{"compound": "gaseous IrS", "system": "name: iridium monosulfide", "method": "ωB97M-V//ωB97X-D3(BJ)", "remark": "not checked against measurements", "vertical IP [eV]": 8.77, "adiabatic ionisation energy [eV]": 8.77, "E(neutral) − E(anion) with both at the neutral equilibrium geometry [eV]": 1.86, "adiabatic electron affinity (EA_a) [eV]": 1.89, "anion VDE [eV]": 1.90}
{"compound": "amorphous In-Ga oxide (In:Ga = 2:1)", "system": "In atom (bonded to 6 O at 2.08 to 2.27 Å), defect-free, quenched sample 1", "method": "HSE06 on r²SCAN geometries", "remark": "such values missed their lab check, which had only other elements; a learned potential made the glass; the sign means little, as η is near 1", "¹¹⁵In quadrupolar coupling constant C_Q [MHz]": 196}
{"compound": "α-Ga2O3", "space_group": "R-3c", "system": "H on O's site, in the growth that favours it most, with chemical potentials relative to the elements of -0.71 eV for H and -3.34 eV for O", "method": "r²SCAN with HSE06 band edges", "remark": "not checked against measurements", "E_form at the VBM (q = +1) [eV]": -1.78, "defect formation enthalpy with the Fermi energy at midgap [eV]": 0.54}
{"compound": "BPSG (Si28B6P4O75 model, Si:B:P = 14:3:2)", "system": "reaction Si-O + H2O → Si-OH + H-O of one molecule with one Si-O bond, at one 1.61 Å bond picked as typical, with the attacked Si bonded to 4 O, and the leaving O to 2 Si at an angle of 144° to the bond", "method": "PBE0-D3(BJ) on r²SCAN+rVV10 geometries", "remark": "not checked against measurements; the glass is a bond-switching model; other bonds change too", "pre-reaction complex (PRC) formation energy from the free gas molecule and the empty glass host [eV]": -0.75}
{"compound": "bimolecular gas-phase exchange GeH4 + AlCl3 → GeH3Cl + AlHCl2", "method": "CCSD(T)//ωB97X-D3(BJ)", "remark": "not checked against measurements; its basis overbinds saddles with such heavy atoms, so the barrier is probably too low", "H(TS) − H(separated reactants) at 298 K on the singlet (S = 0) surface [kJ/mol]": 86.7}
{"compound": "gas-phase reaction CHCCHCHCHO → CHCHCCH + HCO", "method": "a collision-limit estimate on CCSD(T)//PBE0-D3(BJ) with Lindemann falloff", "remark": "not checked against measurements", "log10(k_max / s⁻¹) at 300 °C in 100 Pa N2, with k_max an upper bound on the rate constant": -17.7}
{"compound": "gas-phase dissociative electron attachment e⁻ + RhCp(SMe2) → RhCp⁻ + Me2S", "method": "B2GP-PLYP-D3(BJ)//ωB97X-D3(BJ)", "remark": "not checked against measurements; a ground state's spin is unsure", "0 K thermochemical limit for the reaction [eV]": 0.82}
{"compound": "reaction Ti(N(CH3)2)3(Cp)* → Ti(CH3NCH2)(N(CH3)2)2(Cp)* + H* on Si-terminated C54-TiSi2(111)", "method": "harmonic transition-state theory on r²SCAN+rVV10//rev-vdW-DF2", "remark": "the same calculation in rev-vdW-DF2 missed its lab check on barriers; the barrier may be too low, as DFT didn't follow the whole path", "log10 of the forward rate constant in s⁻¹ at 200 °C": 2.2, "log10 of the forward rate constant in s⁻¹ at 300 °C": 4.0, "log10 of the forward rate constant in s⁻¹ at 400 °C": 5.3, "log10 of the backward rate constant in site⁻¹ s⁻¹ at 300 °C and unit coverages": 5.5, "log10 of the reactive sticking coefficient at 300 °C": -5.3}
{"compound": "gaseous Y(SMe)3", "system": "name: tris(methanethiolato)yttrium", "method": "binary-encounter-Bethe (BEB) theory on Hartree-Fock orbitals with an ωB97M-V threshold", "remark": "not checked against measurements; Hartree-Fock's electronic state may differ from DFT's", "total electron impact ionisation cross-section at 10 eV [Å²]": 0.415, "total electron impact ionisation cross-section at 12 eV [Å²]": 2.50, "total electron impact ionisation cross-section at 15 eV [Å²]": 5.85, "total electron impact ionisation cross-section at 20 eV [Å²]": 11.4, "total electron impact ionisation cross-section at 30 eV [Å²]": 18.5, "total electron impact ionisation cross-section at 50 eV [Å²]": 23.6}
{"compound": "gas-phase oxidative-addition pathway from CuCl + CH3CH2I to Cu(C2H5)ClI", "method": "ωB97X-D3(BJ)", "ΔS_act at 298 K and 1 bar (triplet PES, separated reactants as reference) [J/(mol K)]": -120.8, "ΔZPE‡ relative to separated reactants (triplet path) [kJ/mol]": -3.0}
{"compound": "dissociation of adsorbed CHNH2 into CNH2* and H* on Si-terminated NbSi2(10-12)", "method": "rev-vdW-DF2", "remark": "this method missed its lab check; the surface itself rearranges", "forward barrier Ea,fwd, referenced to the adsorbed reactant [eV]": 0.73}
{"compound": "ZnO (P63mc) with Hf on 2.78% of the Zn sites (1.2×10²¹ cm⁻³)", "system": "periodic array of neutral dopants, at the undoped r2SCAN lattice, no spin-orbit coupling", "method": "HSE06 on r²SCAN geometries", "remark": "not checked against measurements", "electron Fermi energy (EF − Ec) from the unperturbed host band structure at the same carrier concentration [eV]": 1.663, "Fermi-level DOS of the undoped crystal in the rigid-band approximation (RBA) at the same electron density n [per eV per cm³]": 2.9e+21}
{"compound": "MgO:Be (rock salt, 1 Be_Mg in 16 f.u.)", "system": "(111) film at -1% biaxial strain, space group Cm, pseudocubic axes a ≤ b ≤ c, single domain at 0 K and fixed strain", "method": "DFT-LDA", "remark": "the same calculation in r2SCAN+rVV10 missed its lab check; r2SCAN+rVV10 misses the rise in permittivity seen in real (Be,Mg)O films", "mean static dielectric constant ε0": 9.76, "static relative permittivity along the film normal": 10.4, "static dielectric constant along a": 9.68, "static relative permittivity along the b axis": 9.68, "εc(0)": 9.90}
{"compound": "hafnium silicate (HfSiO4)", "space_group": "I41/amd, no. 141", "system": "Vac_O defect, net spin 1 μB at charge +1 and 0 μB at charge 0", "method": "HISS", "remark": "one charge is never the lowest (negative U); such values missed their lab check", "reorganization energy in charge state +1, from the optimized geometry of charge state 0 [eV]": 1.56, "Huang–Rhys factor in charge state +1, starting from the geometry of charge state 0": 45, "1D effective phonon energy ħΩ, charge +1, +1/0 CCD [meV]": 30, "reorganization energy in charge state 0, from the optimized geometry of charge state +1 [eV]": 1.55, "Huang–Rhys factor in charge state 0, starting from the geometry of charge state +1": 42, "1D effective phonon energy ħΩ, charge 0, +1/0 CCD [meV]": 32}
{"compound": "wurtzite AlN", "space_group": "P63mc", "system": "interstitial Fe, with the pure elements as reservoirs", "method": "r²SCAN with HSE06 band edges", "remark": "a lower state may be missing; not checked against measurements", "defect formation enthalpy with the Fermi energy at midgap [eV]": 5.95, "thermodynamically stable charge state at EF = E_VBM + Eg/2 [e]": 1}
{"compound": "monoclinic HfO2", "space_group": "P21/c", "system": "Zr on Hf's site, neutral, 1e20 defects/cm³", "method": "r²SCAN + T-matrix and Boltzmann transport", "remark": "this method missed its lab check; the host's anharmonic force constants fit less well than usual", "average rate of phonon scattering by defects at 1.5 THz from bond-stiffness changes alone [ns⁻¹]": 0.019, "average rate of phonon scattering by defects at 2 THz from bond-stiffness changes alone [ns⁻¹]": 0.055, "average rate of phonon scattering by defects at 3 THz from bond-stiffness changes alone [ns⁻¹]": 0.34, "average rate of phonon scattering by defects at 4 THz from bond-stiffness changes alone [ns⁻¹]": 0.76, "average rate of phonon scattering by defects at 6 THz from bond-stiffness changes alone [ns⁻¹]": 0.79, "average rate of phonon scattering by defects at 8 THz from bond-stiffness changes alone [ns⁻¹]": 4.5}